Calculated properties

According to r²SCAN, Ni3Ir (space group Pmmn) has a DOS(EF) (with SOC) of 1.12 per eV per atom and a cohesive energy including spin-orbit coupling of 5.00 eV/atom. According to r²SCAN, BiLa2Mg16 (space group R3m, rhombohedral) has a DOS(EF) (with SOC) of 0.41 per eV per atom. According to r²SCAN, BSnTi3 (space group Pm-3m, cubic) has a DOS(EF) (with SOC) of 0.64 per eV per atom. At the r²SCAN level, Ag2Au6Pd (space group C2/m, monoclinic) shows a DOS(EF) (with SOC) of 0.28 per eV per atom. At the r²SCAN level, Hf3Ir2Si3 (space group Cmcm, orthorhombic) shows a DOS(EF) (with SOC) of 0.49 per eV per atom and a cohesive energy including spin-orbit coupling of 6.64 eV/atom. At the r²SCAN level, B2Mn5MoW2 (space group P4/mbm, tetragonal) shows a DOS(EF) (with SOC) of 0.59 per eV per atom. According to r2SCAN+rVV10, Sb3Se7Y10 (space group C2/m, monoclinic) has a DOS(EF) (with SOC) of 0.44 per eV per atom. At the r²SCAN level, AuLaRhSn2 (space group P4/nmm, tetragonal) shows a DOS(EF) (with SOC) of 0.48 per eV per atom. At the r²SCAN level, Tm3Pt4 (space group R-3) shows a DOS(EF) (with SOC) of 0.35 per eV per atom. According to r²SCAN, CaCuSn (space group Pnma) has a DOS(EF) (with SOC) of 0.44 per eV per atom. At the r²SCAN level, Fe2Ge7U3 (space group Cmmm, orthorhombic) shows a DOS(EF) (with SOC) of 0.65 per eV per atom. At the r2SCAN+rVV10 level, BiLa (space group Fm-3m, cubic) shows a DOS(EF) (with SOC) of 0.16 per eV per atom. At the r2SCAN+U level, FeO6Pb2Zn (space group R3, rhombohedral) shows a DOS(EF) (with SOC) of 0.08 per eV per atom. According to r²SCAN, AlCa2Ge3Ir4 (space group P-4m2, tetragonal) has a DOS(EF) (with SOC) of 0.40 per eV per atom. At the r²SCAN level, PdAu6Zn2 (space group C2/m) shows a DOS(EF) (with SOC) of 0.26 per eV per atom. At the r²SCAN level, RuSn2Th6 (space group P-62m, hexagonal) shows a DOS(EF) (with SOC) of 0.84 per eV per atom. At the r2SCAN+rVV10 level, Bi3La4Te (space group I4/mmm, tetragonal) shows a DOS(EF) (with SOC) of 0.31 per eV per atom. At the r²SCAN level, Co2TaZr2 (space group Immm, orthorhombic) shows a DOS(EF) (with SOC) of 0.80 per eV per atom and a cohesive energy including spin-orbit coupling of 5.75 eV/atom. At the r2SCAN+rVV10 level, HgSe2Tl3 (space group C2/m, monoclinic) shows a DOS(EF) (with SOC) of 0.28 per eV per atom. At the r²SCAN level, Ge2Pd8Sb (space group C2/m, monoclinic) shows a DOS(EF) (with SOC) of 0.40 per eV per atom. At the r²SCAN level, CaGePt (space group Imm2, orthorhombic) shows a DOS(EF) (with SOC) of 0.33 per eV per atom. At the r2SCAN+rVV10 level, anti-Th3P4-type Sb3Y4 shows a DOS(EF) (with SOC) of 0.62 per eV per atom. At the r²SCAN level, FeGeTa (space group P-62m, hexagonal) shows a DOS(EF) (with SOC) of 0.46 per eV per atom. At the r²SCAN level, AgAuInMg (space group F-43m, cubic) shows a DOS(EF) (with SOC) of 0.22 per eV per atom.